DFT results

Q: What does PBE0-D3(BJ) give for the gas-phase reaction Ti(OtBu)4 → Ti(OH)(OtBu)3 + Me2C=CH2?
A: The magnitude of the imaginary frequency at the transition state is 952 1/cm, the length of the C-H bond being cleaved at the first-order saddle point is 1.191 Å, the length of the O-C bond being cleaved at the first-order saddle point is 2.376 Å and the length of the incipient O-H bond at the first-order saddle point is 1.568 Å.